Experiment gives HfN (Fm-3m) a bulk modulus of 260 GPa. HfN (space group P63/mmc) was studied in PET-OMAD-S (machine-learned potential), where its bulk modulus B0 equals 248 GPa.
Within GGA-PBEsol, Ta2CB (space group P-6m2) is found to have a bulk modulus B0 of 233 GPa.
LaScPt2Ge2 (space group P-3m1) was studied in HSE, where its bulk modulus B0 equals 123 GPa.
TaNb3CN (space group Imm2) was studied in GGA-PBEsol, where its bulk modulus B0 equals 221 GPa.
Ca3BrCl5 (space group Amm2) was studied in GGA-PBEsol, where its bulk modulus B0 equals 34 GPa.
Within PET-MAD-S 1.6 (machine-learned potential), SrRh2As2 (space group P3221) is found to have a bulk modulus B0 of 99 GPa.
Within r²SCAN, TaRuPt4 (space group F-43m) is found to have a bulk modulus B0 of 255 GPa.
ordered Ta0.8Nb0.2W (space group P4/mmm) was studied in HSE, where its bulk modulus B0 equals 260 GPa.
Within GGA-PBEsol, Al4NPSbAs (space group I-4) is found to have a bulk modulus B0 of 91 GPa.
AlB5N6 (space group R3) was studied in r²SCAN, where its bulk modulus B0 equals 341 GPa.
MgGaPO (space group Pca21) was studied in GGA-PBEsol, where its bulk modulus B0 equals 90 GPa.
Within PET-OMat-S (machine-learned potential), ordered Ba0.5Sr0.5IBr (space group Pmn21) is found to have a bulk modulus B0 of 25 GPa.